hybrid DFT (HSE06) run on MgBi2O6 (space group P-31m) finished: calculated bandgap = 1.75 eV [expt.: MgBi2O6 (P42/mnm): optical gap 1.61 eV (diffuse reflectance)]
SCAN+rVV10 run on Cr3Al4 (space group I4/mmm) finished: average DOS within approximately ±0.2 eV of the Fermi level = 0.336 states/eV per atom, spin polarization P close to the Fermi level = -23.28 %, largest local spin magnetic moment μ_spin = 2.203 μ_B
B1WC run on In4Te2SeS (space group R3m) finished: calculated bandgap = 0.80 eV
rev-vdW-DF2 run on TiSn2PtS8 (space group Cm), 2 GPa finished: atomic volume = 19.8 Å^3/atom